r2SCAN+SOC gives HfTi4ZrN6 (P4/mmm, no. 123) (remark: doubtful: it includes the strain energy of another functional's geometry) a formation energy of -1.90 eV per atom.